According to DFT (LDA), lithium gallium sulfide (LiGaS₂) (I4̄2d) has a shear modulus (Hill average) of 22.16 GPa, a Young's modulus (Hill average) of 57.92 GPa, an elastic constant C11 of 68.77 GPa, an elastic constant C12 of 33.70 GPa and an elastic constant C13 of 44.39 GPa. According to MACE-MPA-0 (machine-learned potential), Pd₈Al intermetallic (I4/mmm) has a shear modulus (Hill average) of 45.71 GPa, a Young's modulus (Hill average) of 124.7 GPa, an elastic constant C11 of 236.4 GPa, an elastic constant C12 of 88.37 GPa, an elastic constant C13 of 136.8 GPa and an elastic constant C33 of 174.4 GPa. According to PET-MAD-S 1.6 (machine-learned potential), Nb₄Pt₅Pd intermetallic (P4/mmm) has a shear modulus (Hill average) of 97.50 GPa, a Young's modulus (Hill average) of 252.4 GPa, an elastic constant C11 of 354.6 GPa, an elastic constant C12 of 90.72 GPa, an elastic constant C13 of 152.6 GPa and an elastic constant C33 of 344.1 GPa. According to PET-MAD-S 1.6 (machine-learned potential), CdLi₂SiS₂Se₂ (C2) has a shear modulus (Hill average) of 18.92 GPa, a Young's modulus (Hill average) of 49.26 GPa, a Poisson's ratio (Hill average) of 0.302, a longitudinal speed of sound in a polycrystal of 4.341 km/s, a transverse speed of sound in a polycrystal of 2.312 km/s and an elastic Debye temperature of 274.1 K. According to PET-MAD-S 1.6+D3(BJ) (machine-learned potential), CsKLiSb (P21/m) (on the lattice of CsRbLiSb) has a shear modulus (Hill average) of 7.02 GPa, a Young's modulus (Hill average) of 17.48 GPa, a Poisson's ratio (Hill average) of 0.244, a longitudinal speed of sound in a polycrystal of 2.574 km/s, a transverse speed of sound in a polycrystal of 1.498 km/s and an elastic Debye temperature of 144.8 K. At the PET-OMat-S (machine-learned potential) level, AgCu₂Ga₅ intermetallic (Cm) shows a shear modulus (Hill average) of 10.23 GPa, a Young's modulus (Hill average) of 29.18 GPa, a Poisson's ratio (Hill average) of 0.426, a longitudinal speed of sound in a polycrystal of 3.282 km/s, a transverse speed of sound in a polycrystal of 1.177 km/s and an elastic Debye temperature of 156.7 K. According to DFT-PBEsol, Pb2Cd3SnSe6 (P3m1) has a shear modulus (Hill average) of 28.19 GPa, a Young's modulus (Hill average) of 73.51 GPa, an elastic constant C11 of 97.26 GPa, an elastic constant C12 of 42.09 GPa, an elastic constant C13 of 48.22 GPa and an elastic constant C33 of 90.50 GPa. According to PET-MAD-S 1.6 (machine-learned potential), Al₅N₂As₂Sb (Cm) has a shear modulus (Hill average) of 44.19 GPa, a Young's modulus (Hill average) of 115.1 GPa, a Poisson's ratio (Hill average) of 0.302, a longitudinal speed of sound in a polycrystal of 6.122 km/s, a transverse speed of sound in a polycrystal of 3.259 km/s and an elastic Debye temperature of 418.8 K. According to GFN1-xTB (tight binding), ZnAg₇ intermetallic (Fm3̄m) has a shear modulus (Hill average) of 13.58 GPa, a Young's modulus (Hill average) of 38.82 GPa, an elastic constant C11 of 104.8 GPa, an elastic constant C12 of 85.77 GPa, an elastic constant C44 of 17.25 GPa and a Poisson's ratio (Hill average) of 0.430. According to MACE-MPA-0 (machine-learned potential), Ca5CrSe6 (C2/m) has a shear modulus (Hill average) of 29.85 GPa, a Young's modulus (Hill average) of 74.66 GPa, a Poisson's ratio (Hill average) of 0.251, a longitudinal speed of sound in a polycrystal of 4.768 km/s, a transverse speed of sound in a polycrystal of 2.751 km/s and an elastic Debye temperature of 309.0 K. According to PET-OMat-S (machine-learned potential), Cu7Ge (Fm-3m) has a shear modulus (Hill average) of 41.07 GPa, a Young's modulus (Hill average) of 110.9 GPa, an elastic constant C11 of 153.4 GPa, an elastic constant C12 of 109.1 GPa, an elastic constant C44 of 62.06 GPa and a Poisson's ratio (Hill average) of 0.351. At the MACE-MPA-0 (machine-learned potential) level, Ga₂InB₂P₅ (R3m) shows a shear modulus (Hill average) of 34.86 GPa, a Young's modulus (Hill average) of 91.93 GPa, an elastic constant C11 of 121.2 GPa, an elastic constant C12 of 55.67 GPa, an elastic constant C13 of 58.53 GPa and an elastic constant C33 of 187.4 GPa. At the EAM (force field) level, Ni₂Pt₇ intermetallic (Fmmm) shows a shear modulus (Hill average) of 70.20 GPa, a Young's modulus (Hill average) of 193.3 GPa, a Poisson's ratio (Hill average) of 0.377, a longitudinal speed of sound in a polycrystal of 4.268 km/s, a transverse speed of sound in a polycrystal of 1.897 km/s and an elastic Debye temperature of 264.2 K. According to PET-OMAD-S (machine-learned potential), SrPbTe2 (P4/mmm) has a shear modulus (Hill average) of 19.58 GPa, a Young's modulus (Hill average) of 50.06 GPa, an elastic constant C11 of 63.80 GPa, an elastic constant C12 of 40.20 GPa, an elastic constant C13 of 8.60 GPa and an elastic constant C33 of 96.87 GPa. At the PET-OMAD-S (machine-learned potential) level, LiVNO (Pmmn) shows a shear modulus (Hill average) of 119.3 GPa, a Young's modulus (Hill average) of 289.3 GPa, a Poisson's ratio (Hill average) of 0.213, a longitudinal speed of sound in a polycrystal of 8.557 km/s, a transverse speed of sound in a polycrystal of 5.170 km/s and an elastic Debye temperature of 844.7 K. At the PET-OMat-S (machine-learned potential) level, Ir₄Ru₅ intermetallic (I4/mmm) shows a shear modulus (Hill average) of 196.1 GPa, a Young's modulus (Hill average) of 486.4 GPa, an elastic constant C11 of 613.2 GPa, an elastic constant C12 of 107.3 GPa, an elastic constant C13 of 218.5 GPa and an elastic constant C33 of 492.6 GPa. At the DFT-PBEsol level, ReRu₃ intermetallic (P6₃/mmc) shows a shear modulus (Hill average) of 223.6 GPa, a Young's modulus (Hill average) of 556.8 GPa, an elastic constant C11 of 647.1 GPa, an elastic constant C12 of 221.8 GPa, an elastic constant C13 of 199.2 GPa and an elastic constant C33 of 743.1 GPa. According to MACE-MPA-0 (machine-learned potential), Cr2Pd2AgAu3 (Fmmm) has a shear modulus (Hill average) of 48.34 GPa, a Young's modulus (Hill average) of 129.3 GPa, a Poisson's ratio (Hill average) of 0.338, a longitudinal speed of sound in a polycrystal of 3.950 km/s, a transverse speed of sound in a polycrystal of 1.956 km/s and an elastic Debye temperature of 255.8 K. According to PET-OMat-S (machine-learned potential), ScCo2TaO6 (R3) has a shear modulus (Hill average) of 69.60 GPa, a Young's modulus (Hill average) of 183.6 GPa, an elastic constant C11 of 271.5 GPa, an elastic constant C12 of 133.8 GPa, an elastic constant C13 of 118.9 GPa and an elastic constant C33 of 242.1 GPa. According to PET-OMat-S (machine-learned potential), Fe₂Pd₃Pt₂Ni intermetallic (Amm2) has a shear modulus (Hill average) of 63.50 GPa, a Young's modulus (Hill average) of 157.3 GPa, a Poisson's ratio (Hill average) of 0.239, a longitudinal speed of sound in a polycrystal of 3.775 km/s, a transverse speed of sound in a polycrystal of 2.211 km/s and an elastic Debye temperature of 302.4 K. At the MACE-MPA-0 (machine-learned potential) level, silver aluminium telluride (AgAlTe₂) (Amm2) shows a shear modulus (Hill average) of 8.76 GPa, a Young's modulus (Hill average) of 24.13 GPa, a Poisson's ratio (Hill average) of 0.377, a longitudinal speed of sound in a polycrystal of 2.970 km/s, a transverse speed of sound in a polycrystal of 1.319 km/s and an elastic Debye temperature of 139.4 K. At the PET-OMat-S (machine-learned potential) level, ordered Hg₀.₅Zn₀.₅S (P6₃mc) shows a shear modulus (Hill average) of 22.68 GPa, a Young's modulus (Hill average) of 60.09 GPa, an elastic constant C11 of 83.48 GPa, an elastic constant C12 of 43.02 GPa, an elastic constant C13 of 38.60 GPa and an elastic constant C33 of 108.6 GPa. At the PET-MAD-S 1.6 (machine-learned potential) level, Fr₄CdP₂ (francium cadmium phosphide) (R3̄m) shows a shear modulus (Hill average) of 4.09 GPa, a Young's modulus (Hill average) of 11.34 GPa, an elastic constant C11 of 26.02 GPa, an elastic constant C12 of 12.77 GPa, an elastic constant C13 of 9.43 GPa and an elastic constant C33 of 33.71 GPa. According to PET-OMat-S (machine-learned potential), FeRh₂Te₄ (iron rhodium telluride) (P1̄) has a shear modulus (Hill average) of 30.05 GPa, a Young's modulus (Hill average) of 76.86 GPa, a highest zone-centre vibration of the computed cell of 190.2 cm⁻¹, a Poisson's ratio (Hill average) of 0.279, a longitudinal speed of sound in a polycrystal of 3.473 km/s and a transverse speed of sound in a polycrystal of 1.924 km/s. According to PET-OMat-S (machine-learned potential), manganese monogermanide (MnGe) (Pm3̄m) (remark: doubtful: the cell is unstable against strain in DFT) has a shear modulus (Hill average) of 29.77 GPa, a Young's modulus (Hill average) of 84.34 GPa, an elastic constant C11 of 213.4 GPa, an elastic constant C12 of 145.5 GPa, an elastic constant C44 of 27.26 GPa and a Poisson's ratio (Hill average) of 0.416. According to SevenNet-0 (machine-learned potential), Pd2Cu3Ni2 (R3m) has a shear modulus (Hill average) of 46.00 GPa, a Young's modulus (Hill average) of 126.6 GPa, an elastic constant C11 of 250.5 GPa, an elastic constant C12 of 141.3 GPa, an elastic constant C13 of 119.9 GPa and an elastic constant C33 of 268.4 GPa. According to SevenNet-l3i5 (machine-learned potential), Fe₂Ba₃GeO₉ (P3̄m1) has a shear modulus (Hill average) of 43.45 GPa, a Young's modulus (Hill average) of 116.1 GPa, an elastic constant C11 of 202.9 GPa, an elastic constant C12 of 87.96 GPa, an elastic constant C13 of 66.69 GPa and an elastic constant C33 of 215.8 GPa. At the PET-OMat-S (machine-learned potential) level, AlGa₃N₂P₂ (Pm) shows a shear modulus (Hill average) of 64.97 GPa, a Young's modulus (Hill average) of 161.0 GPa, a Poisson's ratio (Hill average) of 0.239, a Vickers hardness (empirical estimate) of 9.810 GPa, a longitudinal speed of sound in a polycrystal of 6.630 km/s and a transverse speed of sound in a polycrystal of 3.882 km/s. According to PET-OMat-S (machine-learned potential), SnBe₂GePAs₃ (P1) has a shear modulus (Hill average) of 44.99 GPa, a Young's modulus (Hill average) of 109.8 GPa, a Poisson's ratio (Hill average) of 0.221, a longitudinal speed of sound in a polycrystal of 5.208 km/s, a transverse speed of sound in a polycrystal of 3.118 km/s and an elastic Debye temperature of 373.1 K. According to MACE-MPA-0 (machine-learned potential), SnSiO4 (Cmmm) has a shear modulus (Hill average) of 129.7 GPa, a Young's modulus (Hill average) of 326.8 GPa, a Poisson's ratio (Hill average) of 0.260, a longitudinal speed of sound in a polycrystal of 8.365 km/s, a transverse speed of sound in a polycrystal of 4.765 km/s and an elastic Debye temperature of 726.8 K. According to DFT-r2SCAN, CdHg₂Zn₂S₅ (cadmium mercury zinc sulfide) (R3m) has a shear modulus (Hill average) of 20.15 GPa, a Young's modulus (Hill average) of 54.73 GPa, an elastic constant C11 of 87.33 GPa, an elastic constant C12 of 48.86 GPa and an elastic constant C13 of 47.21 GPa. According to DFT-r2SCAN, ScInAl2N4 (C2/m) has a shear modulus (Hill average) of 150.9 GPa, a Young's modulus (Hill average) of 371.8 GPa, a Poisson's ratio (Hill average) of 0.232, a longitudinal speed of sound in a polycrystal of 8.843 km/s and a transverse speed of sound in a polycrystal of 5.228 km/s.